Calculated properties

formula  symmetry  case  theory  remark  result
cubic Cu3AsS4  P-43m, No. 215  Ir_Cu, on 1 of 12 sublattice sites  optPBE-vdW  doubtful: it includes the strain energy of another functional's geometry  substitutional energy 1.11 eV
monoclinic Mg5VO6  C2/m, No. 12  S_O (site 2 of 2), on 1 of 18 sublattice sites  r2SCAN meta-GGA  doubtful: two programs disagree under PBEsol  substitutional energy 4.93 eV
SrMgAgZn  R3m  (11-20) surface, 4.7 Å film  PET-MAD-S 1.6 (machine-learned potential)  -  γ_surf 0.70 J/m²
tetragonal MgLa2Ni4Sb3  P-4m2, No. 115  Mg_Sb^{×} (5-fold site), 30-atom simulation cell  DFT-LDA  -  N(E) within ~0.4 eV of EF 0.621 states/eV per atom
monoclinic BaSbAs  P21/m, No. 11  Sr_Ba, on 1 of 8 sublattice sites  SG4  -  N(E) within ~0.4 eV of EF 0.338 states/eV per atom
Ag3GaAl2  Pmmn  (010) surface, 13.1 Å film  HSE06 hybrid DFT  -  computed band gap 0.00 eV
rhombohedral KPrO2(11-20) surface  R-3m, No. 166  3.6-Å-thick slab  HSE06 hybrid DFT  doubtful: the result may have an error that comes from the set-up or the analysis  largest local magnetic moment (spin contribution) 1.799 μB
ZrVSb  -  (100) film, about 8 Å thick (on the ordered crystal's own axes), with Bi for the outermost Sb  DFT (PBEsol)  -  average nearest-neighbor distance ⟨dNN⟩ 2.722 Å; thickness d from the bottommost to the topmost atom 7.005 Å; nearest-neighbour distance from a substitution site to the rest of the slab 2.896 Å
Y2MnNi4P3  P-4m2  -  r2SCAN meta-GGA  -  N(E) within ~0.4 eV of EF 0.550 states/eV per atom; electron spin polarization in an energy window around EF -0.38 %; largest local magnetic moment (spin contribution) 3.607 μB
In4AlP2Sb3  Cm  -  SevenNet-l3i5 (machine-learned potential)  -  θD from elastic constants 216.8 K
NaLiV2Se4  C2/m  -  HSE12  -  computed band gap 0.63 eV
orthorhombic In3Al2PAs4  Imm2, No. 44  -  MACE-MPA-0 (machine-learned potential)  -  volume per atom 26.3 Å³/atom
Co3Pt4Cu  P4/mmm  (110) surface, 9.5 Å film  DFT (PBEsol)  -  workfunction 5.23 eV
tetragonal Ba2Au4AlGe3  P-4m2, No. 115  -  HSE06 hybrid DFT  -  N(E) within ~0.4 eV of EF 0.391 states/eV per atom
triclinic ordered Bi2S0.5Te2.5  P1, No. 1  As_Te (site 5 of 5), on 1 of 15 sublattice sites  r²SCAN+D3(BJ)  -  unit cell dimension a 4.291 Å; unit-cell parameter b 7.461 Å; c 10.55 Å; average nearest-neighbor distance at the 3-coordinate dopant site 2.844 Å; volume change per atom -2.766 %
orthorhombic La2Cu4GeSbP2  I212121, No. 24  -  r²SCAN+SOC  -  N(E) within ~0.4 eV of EF 0.199 states/eV per atom